DFT results

## Ge<sub>2</sub>Si<sub>5</sub> (C2/m), neutral missing Ge atom (VGe) (next to 1 Ge and 3 Si), 42-atom simulation cell, Si-rich chemical potentials
SevenNet-0 (machine-learned potential) results
formation enthalpy: 2.13 eV

## Al<sub>2</sub>PAs (Cm), neutral interstitial P (P<sub>i</sub>), 36 atoms per supercell, pure elements as reference
DFT-PBE results
remark: doubtful
formation enthalpy: 3.25 eV

## Sn<sub>2</sub>Ge<sub>5</sub>Si<sub>5</sub> (Pm), neutral interstitial H atom (H<sub>i</sub>), 24 atoms per supercell, pure elements as reference
vdW-DF-C09 results
remark: doubtful
formation enthalpy: 1.19 eV

## NbTa<sub>2</sub>N<sub>3</sub> (R32), neutral missing N atom (VN), 24 atoms per supercell, pure elements as reference
DFT-PBE results
remark: doubtful: it includes the strain energy of another functional's geometry
formation enthalpy: 4.63 eV

## PdTa<sub>2</sub>S<sub>6</sub> (C2/m), neutral interstitial H atom (H<sub>i</sub>), 27 atoms per supercell, pure elements as reference
rev-vdW-DF2 results
formation enthalpy: 0.20 eV

## Zn<sub>2</sub>MgO<sub>3</sub> (I-4m2), neutral missing Zn atom (VZn), 30 atoms per supercell, pure elements as reference
DFT-PBEsol results
formation enthalpy: 5.85 eV

## CuAu<sub>2</sub> (P-3m1), neutral interstitial H atom (H<sub>i</sub>), 27-atom simulation cell, Au-rich chemical potentials
DFT-PBEsol results
remark: doubtful: it includes the strain energy of another functional's geometry
formation enthalpy: 0.06 eV

## GaNb<sub>2</sub>C MAX phase (P6<sub>3</sub>/mmc), neutral Ga antisite on the Nb site (GaNb), 32 atoms per supercell, pure elements as reference
DFT-r2SCAN results
formation enthalpy: 3.20 eV

## SnNbHfS<sub>6</sub> (P3m1), neutral missing S atom (VS) (site 1 of 6), 36 atoms per supercell, pure elements as reference
PBE+D3(BJ) results
formation enthalpy: 1.83 eV

## tetragonal YC<sub>2</sub> (I4/mmm), neutral missing C atom (VC), 24-atom simulation cell, C-rich chemical potentials
PET-MAD-S 1.6 (machine-learned potential) results
formation enthalpy: 0.75 eV

## lithium nitrate (LiNO3) (R-3c), neutral N-on-Li antisite (N_Li), pure-element reservoirs, 40-atom supercell
DFT-PBEsol results
formation enthalpy: 10.34 eV

## Zn<sub>4</sub>GeSiO<sub>8</sub> (I-4), neutral interstitial Cu atom (Cu<sub>i</sub>), 28 atoms per supercell, pure elements as reference
DFT-PBEsol results
formation enthalpy: 3.45 eV